First-principles data

Within r2SCAN ΔSCF on r2SCAN+rVV10 geometries, a Zn atom (in C2H5O3Zn; bonded to O, and to 2 O of the surface) of the adsorbed product of the step O-ZnEt* + O3 → O-Zn(OOOEt)* (earlier: ZnEt2 binds at O-H and loses Et as C2H6) on ZnO(0001) (wurtzite, hydroxylated, 5.6 bridging OH/nm²) (coverage 0.92 per nm²) (remark: its lab check passed, but had no case like this; the slab has an unscreened polarization field; the slab's own field lowers the top's lines by roughly 0.2 eV against the substrate's; the product may have lower forms) is found to have a ΔEB(Zn 2p3/2) relative to the substrate line of 0.89 eV and an initial-state contribution to the substrate-referenced zinc 2p3/2 binding-energy shift of 0.76 eV.

A surface Zn atom (bonded to 3 O, and to N of the adsorbate; 1.5 Å below the adsorbate-free surface's top heavy atom) beside intact adsorbed SiMe3(NMe2) on clean amorphous InGaZnO4 surface (coverage 0.86 per nm²) was studied in r2SCAN ΔSCF on r2SCAN+rVV10 geometries (remark: its lab check passed, but had no case like this; one small patch, and a learned potential made the glass), where its ΔEB(Zn 2p3/2) relative to the substrate line equals 0.19 eV, its initial-state contribution to the substrate-referenced zinc 2p3/2 binding-energy shift equals 0.19 eV and its final-state relaxation term in BE(Zn 2p3/2) − BE(substrate Zn 2p3/2) equals 0.00 eV.